With HISS+SOC, we obtain for the (1 1 0) facet of In3P2Sb [Cmc21, orthorhombic] (t_film = 8.4 Å) an electron affinity of 3.58 eV.
Calculations on the (0 1 0) facet of GaAlS2Se [Cm, monoclinic] (t_film = 9.3 Å) with WC (remark: doubtful: the cells may differ in a second way, such as a distortion that only some of them made, so their differences needn't come from the stated change) yield an electron affinity of 3.59 eV.
Calculations on the (0 0 1) facet of YFeF6 [Fm-3m, cubic] (t_film = 8.2 Å) with r²SCAN yield an electron affinity of 6.01 eV.
With r²SCAN, we obtain for a sheet of TaMoReSe6 an electron affinity of 4.28 eV.
Calculations on the (1 1 0) facet of CsAlSe2 [Ama2, orthorhombic] (t_film = 13.8 Å) with HSE yield an electron affinity of 2.30 eV.
Calculations on the (100) surface of CaB2C2 [I4/mcm] (10.7 Å film) with LDA yield an electron affinity of 4.19 eV.
With HISS, we obtain for the (11-20) facet of hexagonal Gd2O3 [P-3m1, trigonal] (t_film = 3.7 Å) an electron affinity of 1.31 eV. Experimentally, Gd2O3 (Ia-3) has an electron affinity of 2.5 eV.
With HISS, we obtain for neutral antisite Zr on the Te sublattice in a sheet of ZrTeS4 (36-site supercell) an electron affinity of 4.57 eV.
With HSE06+D3(BJ), we obtain for a sheet of orthorhombic SiP2 [Pnma] (1 layer) an electron affinity of 3.93 eV.
With GGA-PBEsol, we obtain for the (010) surface of TiSiO4 [Cmmm] (12.6 Å film) an electron affinity of 6.64 eV.
With HSEsol+SOC, we obtain for a neutral S vacancy (site 2 of 4) in a sheet of Hf4ZrS8Te2 (30-atom cell) an electron affinity of 4.64 eV.
Calculations on the (1 0 0) facet of Ba2CaB2S6 [C2/m, monoclinic] (t_film = 5.0 Å) with GGA-PBEsol yield an electron affinity of 1.81 eV.